Simulation summary

Crystal & Case & Method & Remark & Common logarithm of the reaction rate constant over the barrier (s⁻¹) at T = 400 °C & Common logarithm of the reaction rate constant over the barrier (s⁻¹) at T = 600 °C & Common logarithm of the reaction rate constant over the barrier (s⁻¹) at T = 800 °C & Common logarithm of the reaction rate constant over the barrier (s⁻¹) at T = 1000 °C \\
\hline
otherwise clean Si(001)-2×1 under +1.5% in-plane strain & reaction SiH2* → SiH* + H* (decomposition of an adsorbed fragment; the group's H moves to a surface Si atom that is bonded to its site) bridging neighbouring atoms of two dimers in one row (Si and Si), 2.44 nm² cell & transition-state theory on RPBE//r2SCAN+rVV10 & r2SCAN+rVV10 missed its lab check on barriers; a bare dimer is flat rather than buckled in some state; a state with two lone dangling bonds may have a lower, spin-polarized form; on this stretched face a flat dimer may be lower & 7.5 & 8.9 & 9.7 & 10.3 \\